First-principles data

r2SCAN+rVV10 predicts that a single Ti atom adsorbed on W(110) at a biaxial strain of −3% has a closest W separation at the energetically most favourable adsorption site of 2.57 Å, a height h at the preferred adsorption site, above the top atom of the clean surface of 2.04 Å, a q_Bader at the most stable adsorption site of 0.87 e and an absolute Hirshfeld spin moment of the adatom at its most stable site of 1.21 μB.